Simulation summary

crystal; symmetry; system; theory; remark; result
PbCd2ZnSe4; Cm; -; r2SCAN; -; volume 28.9 Å³/atom
C11H17NS3; P1; -; rVV10; -; volume 9.7 Å³/atom
6R-TaSe2; R3m; at 3 GPa; r2SCAN+D3(BJ)-ATM; -; density of states within about 0.2 eV of the Fermi level 0.559 states/eV per atom
triclinic C2H18CdN2O12S2; P-1, #2; -; rVV10; doubtful; hole mass (harmonic mean over directions) 4.054 m_e
monoclinic Sn4H8N2S2; C2/c, #15; -1% biaxial strain in the (001) plane; DSH; -; calculated band gap 3.34 eV
monoclinic Sc4As2Se3; C2/m, #12; -; MS2; -; calculated smallest direct gap 0.522 eV
cubic RuPt3; Pm-3m, #221; -; PET-OMat-S (machine-learned potential); -; bulk modulus 232 GPa
trigonal GeIrF6; P-3, #147; -; MS-B86bl; doubtful: it includes the strain energy of another functional's geometry; formation energy -1.48 eV/atom
trigonal NbReSTe3; P3m1, #156; -; r2SCAN+rVV10; -; "density 7.977 g/cm³; mean distance to the nearest neighbour 2.645 Å; lattice constant a 3.533 Å; lattice constant c 13.36 Å; mean distance from the Re site to its 6 nearest neighbours 2.702 Å"
tetragonal Pb3Cd3S2Te4; P4mm, #99; -; WC; -; density of states within about 0.4 eV of the Fermi level 0.259 states/eV per atom
rhombohedral CoNi2Pd3; R32, #155; -; HSE06; -; "density of states within about 0.2 eV of the Fermi level 0.460 states/eV per atom; spin polarisation near the Fermi level -48.98 %; largest spin moment on one atom 2.525 μB"
tetragonal TaWCo6; I4mm, #107; -; PBEsol; -; density of states within about 0.2 eV of the Fermi level 1.092 states/eV per atom
tetragonal MnNi5Ga4; P4/mmm, #123; -; PBEsol+DMFT; -; "largest lasting moment of a d shell in the paramagnet 3.617 μB; largest instantaneous moment of a d shell 3.755 μB"
tetragonal AgAlPbO4; I-4, #82; -; MACE-MPA-0 (machine-learned potential); -; formation energy -1.45 eV/atom
tetragonal Cs2Rb2Mg4Sb3As; I4mm, #107; -; HSE06; -; "density 3.921 g/cm³; mean distance to the nearest neighbour 3.124 Å; lattice constant a 6.856 Å; lattice constant c 17.55 Å; mean distance from the Rb site to its 8 nearest neighbours 3.759 Å"
monoclinic Co2Ni3Pt3Al4; Pm, #6; -; PBEsol; -; "density of states within about 0.4 eV of the Fermi level 0.796 states/eV per atom; spin polarisation near the Fermi level -22.83 %; largest spin moment on one atom 0.974 μB"
orthorhombic BaAg2SiSe2Te2; Fmm2, #42; -; PET-OMAD-S (machine-learned potential); -; formation energy -0.60 eV/atom
tetragonal CdSnSTe; I-4m2, #119; -; PET-OMat-S (machine-learned potential); -; volume 27.0 Å³/atom
tetragonal MgGa2GeN4; I-42m, #121; -; MGGAC; -; calculated band gap 3.01 eV
trigonal CsLaPbF6; P321, #150; P3 order with 40% unlike pairs; r2SCAN; -; volume 17.2 Å³/atom
rhombohedral FeI3; R-3, #148; -; r2SCAN+rVV10; -; volume 34.9 Å³/atom
orthorhombic Ba3Mn2O5; Immm, #71; on the lattice of Ba3Cu2O5; PBEsol+DMFT; -; "largest lasting moment of a d shell in the paramagnet 4.693 μB; largest instantaneous moment of a d shell 4.726 μB"
orthorhombic La2RhCuGe4; Amm2, #38; -; SevenNet-0 (machine-learned potential); -; lowest optical phonon at the zone centre (negative if imaginary) 39.89 cm⁻¹
tetragonal AgAuZnGeTe4; I-4, #82; -; LDA; -; density of states within about 0.2 eV of the Fermi level 0.164 states/eV per atom